PET-MAD-S 1.6+D3(BJ) (machine-learned potential) gives a sheet of MgTe (R-3m) (1 layer) a cleavage energy Ecl of 0.20 J m⁻².

r2SCAN+rVV10 predicts that a two-dimensional crystal of MnSeF (P3m1) (1L nanosheet) has a cleavage energy Ecl of 0.29 J m⁻².

rVV10 predicts that a sheet of Hf2S3Se (Pm) (1 layer) has a cleavage energy Ecl of 0.37 J m⁻².

r2SCAN+D3(BJ) predicts that a sheet of TaWS2Se2 (Cm) (3 layers) has a cleavage energy Ecl of 0.55 J m⁻².

PET-OMat-S+D3(BJ) (machine-learned potential) predicts that a sheet of 2H-MoSSe (P63mc) (2 layers) has a cleavage energy Ecl of 0.57 J m⁻².

HSE06+D3 predicts that a two-dimensional crystal of RhTeBr (P21/m) (2L) has a cleavage energy Ecl of 0.27 J m⁻².

rev-vdW-DF2 gives a two-dimensional crystal of tin rhenium sulfide SnReS4 (Pmma) (1L nanosheet) a cleavage energy Ecl of 0.86 J m⁻².

rev-vdW-DF2 predicts that a sheet of ZrSnS3Se (Cm) (1 layer) has a cleavage energy Ecl of 0.34 J m⁻².

MACE-MPA-0+D3(BJ) (machine-learned potential) gives a two-dimensional crystal of Cu2Bi2O2SSe (P4mm) (1L nanosheet) a cleavage energy Ecl of 2.16 J m⁻².

r2SCAN+D3(BJ)-ATM gives a two-dimensional crystal of NaH3O2 (Pbca) (1L nanosheet) a cleavage energy Ecl of 0.36 J m⁻².

rVV10 gives a two-dimensional crystal of zirconium tantalum tin selenide ZrTaSnSe6 (Cm) (1L nanosheet) a cleavage energy Ecl of 0.41 J m⁻².

r2SCAN+D3(BJ) predicts that a two-dimensional crystal of Hf2Ti2Se5Te3 (Pm) (1L nanosheet) has a cleavage energy Ecl of 0.35 J m⁻².

rVV10 gives a two-dimensional crystal of AgBSe2 (P-1) (2L) a cleavage energy Ecl of 0.29 J m⁻².

SevenNet-0+D3(BJ) (machine-learned potential) predicts that a two-dimensional crystal of CuB2C8N8 (C2/m) (2L) has a cleavage energy Ecl of 0.29 J m⁻².

MACE-MPA-0+D3(BJ) (machine-learned potential) predicts that a two-dimensional crystal of calcium cadmium iodide Ca2CdI6 (P-31m) (2L) has a cleavage energy Ecl of 0.18 J m⁻².

r2SCAN+D3(BJ) gives a two-dimensional crystal of Sb2SeTe2 (P-1) (1L nanosheet) a cleavage energy Ecl of 0.32 J m⁻².